Calculated properties

| crystal | symmetry | system | theory | remark | result |
|---|---|---|---|---|---|
| tetragonal HfZr<sub>4</sub>Zn<sub>5</sub> (110) | P4/mmm, #123 | 7.0 Å film | SOGGA | - | density of states within about 0.2 eV of the Fermi energy 1.046 states/eV per atom |
| trigonal In<sub>2</sub>GaP<sub>2</sub>As | P-3m1, #164 | Sn-on-As substitution, 1 in 4 | r2SCAN meta-GGA | - | lattice parameter a 3.828 angstrom; lattice parameter c 9.722 angstrom; average of the 6 shortest interatomic distances from the doping site 2.986 angstrom; relative change in mean atomic volume 2.302 % |
| tetragonal SrCaAg (100) | I4mm, #107 | 9.5 Å film | HSE06 hybrid DFT | doubtful: it includes the strain energy of another functional's geometry | surface energy 0.6 J/m² |
| tetragonal Mg<sub>2</sub>Co<sub>2</sub>Ge | P4/mbm, #127 | In-on-Ge substitution, 25% In | r2SCAN meta-GGA | doubtful | spin polarization P close to the Fermi level -5.28 %; total spin moment per cell 3.229 μB; largest single-site spin moment (m<sub>max</sub>) 0.520 μB |